formula	case	functional	remark	mean effective coordination number of Dy	mean bond length of Dy [Å]	mean Bader charge of Dy [e]	shortest distance from Dy to Dy [Å]	shortest distance from Dy to O vacancy [Å]	mean change in the bond vectors far from the dopants [Å]
polar o-phase (Pca21) HfO₂ (001) film with 6 layers of metal ions and vacuum on both sides	polar axis along c, 1×2 cell of 52 Å² with 2 Dy on Hf sites in the middle layers, 1 O vacancy, and 2 each of OH⁻ added on the positive face and H⁺ on the negative face	r²SCAN+rVV10	not checked against measurements; the doped film is only metastable	5.8	2.240	2.09	3.42	1.94	0.14